Simulation summary

Task: estimate the DFT (r2SCAN) result for a Zn atom (bonded to 4 O; 2.71 Å from the defect) at an O vacancy holding one H (charge -1; as H on metal; the missing O was bonded to 4 Zn; nearest metals Zn at 1.5 Å, Zn at 1.7 Å, In at 2.1 Å, Zn at 2.7 Å and Zn at 3.3 Å) in amorphous oxide with a metal composition of In:Ga:Zn = 1:1:4 (remark: such values missed their lab check; a learned potential made the glass; it may ionize in a larger cell; metals trap two of the electrons, and in HSE06 such forms are almost never as stable as charge +1).
Answer: electric quadrupole interaction constant C_Q(⁶⁷Zn) 27.9 MHz and quadrupolar asymmetry parameter ηQ 0.71

Q: What does DFT (r2SCAN) give for a Zn atom (bonded to 5 O; to 4 O without the defect; 3.43 Å from the defect) at an O vacancy holding two H (charge +2; as one H on metal and a hydroxyl; the missing O was bonded to 1 In and 2 Ga; nearest metals Ga at 1.9 Å, Ga at 2.1 Å, In at 2.3 Å, Zn at 2.9 Å and Zn at 3.1 Å) in amorphous form of InGaZnO4 (remark: such values missed their lab check; a learned potential made the glass; includes a lasting rearrangement of the glass)?
A: The electric quadrupole interaction constant C_Q(⁶⁷Zn) is 5.7 MHz and the quadrupolar asymmetry parameter ηQ is 0.40.

Q: What does HSE06 on r2SCAN geometries give for a Zn atom (bonded to 4 O; 3.84 Å from the defect) at an O vacancy holding two H (charge 0; as two H on metals; the missing O was bonded to 2 In and 1 Ga; nearest metals Ga at 1.8 Å, In at 2.1 Å, Zn at 3.0 Å, In at 3.2 Å and Zn at 3.4 Å) in amorphous oxide with a metal composition of In:Ga:Zn = 5:1:6 (remark: such values missed their lab check; a learned potential made the glass; includes a lasting rearrangement of the glass; the sign means little, as η is near 1)?
A: The electric quadrupole interaction constant C_Q(⁶⁷Zn) is 14.4 MHz.

Task: estimate the DFT (r2SCAN) result for a Zn atom (bonded to 5 O; 3.63 Å from the defect) at an O vacancy holding one H (charge -1; as H on metal; the missing O was bonded to 3 In and 1 Zn; nearest metals Ga at 1.7 Å, In at 1.7 Å, In at 2.5 Å, In at 2.9 Å and Zn at 3.2 Å) in amorphous In-Ga-Zn oxide (In:Ga:Zn = 4:1:1) (remark: such values missed their lab check; a learned potential made the glass; metals trap two of the electrons, and in HSE06 such forms are almost never as stable as charge +1; the sign means little, as η is near 1).
Answer: electric quadrupole interaction constant C_Q(⁶⁷Zn) -16.5 MHz and quadrupolar asymmetry parameter ηQ 0.95

Task: estimate the HSE06 on r2SCAN geometries result for a Zn atom (bonded to 4 O; 3.47 Å from the defect) (the lower in coupling of 2 such) at an O vacancy (charge +2; the missing O was bonded to 4 Zn; nearest metals Zn at 2.1 Å, Zn at 2.3 Å, Zn at 2.3 Å, Zn at 2.4 Å and Zn at 2.9 Å) in a-GaZnO (Ga:Zn = 1:5) (remark: such values missed their lab check; a learned potential made the glass).
Answer: electric quadrupole interaction constant C_Q(⁶⁷Zn) -18.5 MHz

Q: What does r2SCAN with semicore states give for a Zn atom (bonded to 4 O at 1.94 to 2.08 Å) in amorphous oxide with a metal composition of In:Ga:Zn = 3:1:2 (quenched sample no. 1, free of defects) (remark: such values missed their lab check; a learned potential made the glass)?
A: The electric quadrupole interaction constant C_Q(⁶⁷Zn) is 17.4 MHz.

Task: estimate the LAK on r2SCAN geometries result for a Zn atom (bonded to 4 O; 3.52 Å from the defect) at interstitial H (charge +1; as a hydroxyl; nearest metals In at 2.3 Å, Zn at 2.5 Å, In at 2.6 Å, In at 2.6 Å and In at 2.9 Å) in amorphous In-Zn oxide (In:Zn = 1:1) (remark: such values missed their lab check; a learned potential made the glass).
Answer: electric quadrupole interaction constant C_Q(⁶⁷Zn) 18.0 MHz

Q: What does LAK on r2SCAN geometries give for a Zn atom (bonded to 4 O; 2.53 Å from the defect) at interstitial H (charge -1; as H on metal; nearest metals Ga at 1.8 Å, In at 2.0 Å, Zn at 2.5 Å, In at 3.1 Å and Ga at 3.2 Å) in amorphous oxide with a metal composition of In:Ga:Zn = 2:1:1 (remark: such values missed their lab check; a learned potential made the glass; usually not the lowest form at this charge)?
A: The electric quadrupole interaction constant C_Q(⁶⁷Zn) is 34.6 MHz.